First-principles data

We ran r2SCAN ΔSCF on r2SCAN+rVV10 geometries on a surface O atom (bonded to H and 2 Al, and to Si of the adsorbate; donating 2 H bonds to O; 0.1 Å above the adsorbate-free surface's top heavy atom) beside intact adsorbed SiF2 on hydroxylated α-Al2O3(0001) surface with 15.3 bridging OH groups per nm² (adsorbed at a surface density of 0.73 × 10¹⁴ per cm²) (remark: its lab check passed, but had no case like this) and found that its oxygen 1s ionisation energy referred to the adsorbate-free surface's vacuum level after calibration against a single measured line is 536.73 eV, its O 1s binding energy shift relative to the substrate peak is 2.49 eV, its O 1s core-level shift excluding final-state screening, relative to the same line of the substrate is 2.09 eV and its final-state contribution to the O 1s core-level shift relative to the substrate peak is 0.40 eV.
When an O atom (in CO; bonded to C) of reacted CO (inserted into a surface Si-O bond) on dehydrated amorphous SiO2 with strained, exposed Si sites and 1.4 free OH/nm² (adsorbed at a surface density of 0.69 × 10¹⁴ per cm²) is calculated with HSE06 ΔSCF on r2SCAN+rVV10 geometries (remark: its lab check passed, but had no case like this; one small patch, and a learned potential made the glass; the surface is metastable, as it has a lower form; other products may be lower), the oxygen 1s ionisation energy referred to the adsorbate-free surface's vacuum level after calibration against a single measured line is 538.13 eV and the O 1s binding energy shift relative to the substrate peak is -0.03 eV.